Calculated properties

the aqueous cleavage of the Ga-N bond of GaCl2(H2O)-NHGa(OH)2(H2O) (a cluster model of GaN) by acid hydrolysis with H3O⁺, 3 further explicit waters, etchant at 1 mol/L, hydrolysis / ωB97M-V/C-PCM//B3LYP-D4 (remark: this method missed its lab check; the change with temperature is unreliable; the metal has fewer neighbors than in many solids, so may react far more easily than its film; the metal may hold too few waters; ωB97M-V's barriers on metals are below measured ones; forms with a further bridge, which can be much lower, were left out) / log10 of the per-bond transition state theory rate in s⁻¹ at 80 °C in 1 M etchant 2.5 / log10 of the per-bond transition state theory rate in s⁻¹ at 160 °C in 1 M etchant 3.2
amorphous Ga-Zn oxide (Ga:Zn = 2:1), Ga atom (bonded to 4 O; 3.00 Å from the defect) at an O vacancy holding one H (charge -1; as H on metal; the missing O was bonded to 2 Ga and 2 Zn; nearest metals Ga at 1.8 Å, Zn at 2.1 Å, Zn at 2.1 Å, Ga at 2.4 Å and Ga at 3.3 Å) / LAK on r²SCAN geometries (remark: such values missed their lab check; a learned potential made the glass; metals trap two of the electrons; includes a lasting rearrangement of the glass) / ⁷¹Ga QCC (C_Q) 10.8 MHz
bare amorphous HfO2, O atom (in C2H5O; bonded to C, and to Hf of the surface; accepting an H bond from O) of reacted EtOH (split into C2H5O (on Hf) and H (on O)), coverage 0.84 per nm² / r²SCAN+rVV10 (remark: one small patch, and a learned potential made the glass; other products may be lower) / r(O-C) 1.42 Å / distance from adsorbate O to the bonded surface Hf atom 2.00 Å / acceptor···H separation in the H bond accepted from O–H 1.60 Å / height h above the top non-H atom of the adsorbate-free slab 0.1 Å
amorphous oxide with a metal composition of In:Ga:Zn = 4:1:1, O atom (bonded to 2 In, 1 Ga and 1 Zn at 1.97 to 2.26 Å), defect-free, quenched sample 7 / HSE06 on r²SCAN geometries (remark: such values missed their lab check; a learned potential made the glass) / ¹⁷O NMR quadrupolar coupling parameter C_Q 3.11 MHz
bare Cu(111), C atom (in a molecule with no bond to the surface; bonded to H and 2 C; one of 2 alike) of intact adsorbed pyrrole, coverage 1.14 per nm² / r²SCAN on r²SCAN+rVV10 geometries / initial-state Bader charge of C (no core hole) 0.01 e / full span of initial-state C 1s XPS shifts within the set of like atoms (highest − lowest) 0.06 eV
wurtzite GaN (P63mc), interstitial Pt, charge +4, atom: Ga with 4 N at 1.82 to 2.19 Å, 1 Pt at 2.45 Å and 1 Ga at 2.61 Å, 2.5 Å from the defect / r²SCAN ΔSCF (remark: such values missed their lab check, which had only other elements) / E$_{B}$(Ga 2p) − E$_{B}$(Ga 2p, perfect crystal) 2.49 eV / initial-state term of ΔE$_{B}$(Ga 2p) (defective minus perfect crystal) 2.66 eV / ΔE$_{B}$(Ga 2p) due to final-state effects (vs. the pristine host) -0.17 eV
the reaction Al(N(CH3)2)3Br* → Al(N(CH3)2)2Br* + N(CH3)2* on Al-terminated D023-ZrAl3(110) / optB88-vdW//rev-vdW-DF2 (remark: the same calculation in rev-vdW-DF2 missed its lab check) / activation energy from the adsorbed reactant 0.37 eV
Pt2Si (I4/mmm), free-standing 0.33 nm thick (101) film, 3 atomic layers, both faces Pt-terminated and cut 0.82 Å above the next Si layer / r²SCAN / DOS at E$_{F}$ 0.399 states/(eV atom)
rutile TiO2 with 2 Zn for Ti and 4 Sb for Ti in 12 formula units, lowest arrangement found, stress-free, space group Cmmm, the ideal rutile cell's axes a ≤ b / r²SCAN+rVV10 (remark: this method missed its lab check; undoped rutile TiO2 comes out much too soft) / soft-mode frequency (E ∥ a) 226 cm⁻¹ / wavenumber of the soft transverse optical phonon polarised along b 226 cm⁻¹ / soft-mode frequency (E ∥ c) 152 cm⁻¹ / soft-mode dielectric strength normalised to the sum over all polar phonons (E ∥ a) 0.17 / fraction of the b-axis ionic permittivity due to the soft mode 0.17 / soft-mode share of the c-axis lattice permittivity 0.40
amorphous In-Ga-Zn oxide (In:Ga:Zn = 4:2:3), In atom (neighbours O at 2.09, 2.19, 2.20 and 2.30 Å; H at 1.76 Å; nearest metal Ga at 3.18 Å; 1.76 Å from the defect) at an O vacancy holding one H (charge -1; as H on metal; the missing O was bonded to 1 In, 1 Ga and 2 Zn; nearest metals Ga at 1.7 Å, Zn at 1.9 Å, Zn at 1.9 Å, In at 2.6 Å and Ga at 3.2 Å) / r²SCAN ΔSCF (remark: not checked against measurements; a learned potential made the glass; metals trap two of the electrons, and in HSE06 such forms are almost never as stable as charge +1; without the cell's charged background, about 0.2 eV higher per unit of positive charge) / In 3d binding energy relative to the average for indium in the defect-free film 0.10 eV
surface-bound Al(CH$_{3}$CH(CH$_{2}$)CH$_{3}$)2F on Ni$_{2}$Al$_{3}$(10-11) with aluminum termination / RPBE//rev-vdW-DF2 (remark: the same calculation in rev-vdW-DF2 missed its lab check on binding energies) / adsorption free energy in the harmonic approximation at 200 °C and 10 Pa 0.59 eV / adsorption free energy in the harmonic approximation at 300 °C and 10 Pa 0.89 eV / adsorption free energy in the harmonic approximation at 400 °C and 10 Pa 1.18 eV
amorphous Si$_{3}$N$_{4}$ with 4.3 NH$_{2}$/nm² and 4.3 NH/nm², band of the antisymmetric N-C stretch of CH3 bonded to N (mixed with the rock of CH3 bonded to N; the lower in wavenumber of 2 such; one mode per cell) at the reacting site after the step N-H* + Hf(NMe2)4 → N-Hf(NMe2)3* + HNMe2, 1.2 nm² cell / PBEsol (remark: one small patch, and a learned potential made the glass; the product may have lower forms) / mean internuclear distance r of the bonds taking part in the stretch 1.474 Å